{"formula": "BMnO₄Sr", "sg": "Pnma, #62", "xc": "r2SCAN+U and HSE06", "ε_∞": 3.57, "vibrational part of the static dielectric constant": 7.25, "index of refraction (n)": 1.89, "birefringence": 0.203, "below-gap reflectance": 0.095, "electronic polarizability α_e [Å³ per formula unit]": 9.12}
{"formula": "AsK₄Na₂Sb", "sg": "P-6m2, #187", "xc": "r2SCAN+rVV10", "phonon cut-off frequency ν_max [cm⁻¹]": 185, "zone-center wavenumber ν_LO of the highest longitudinal mode [cm⁻¹]": 185, "average phonon wavenumber [cm⁻¹]": 106, "Debye temperature from the first moment of the phonon density of states [K]": 204, "largest gap in the phonon spectrum [cm⁻¹]": 7, "ZPE [meV atom⁻¹]": 19.8}